Simulation summary

calcium diazenide (space group C2/c) / r2SCAN+rVV10 / minimum plasma energy ħω_p over all directions: 3.12 eV / free-carrier plasma frequency along the direction where it is highest: 5.96 eV / rms Fermi velocity: 5.47 10⁵ m/s / ρ_0λ: 10.8 10⁻¹⁶ Ω m² / ρ × λ (best axis): 7.8 10⁻¹⁶ Ω m² / ρ × λ (worst-case axis): 27.3 10⁻¹⁶ Ω m²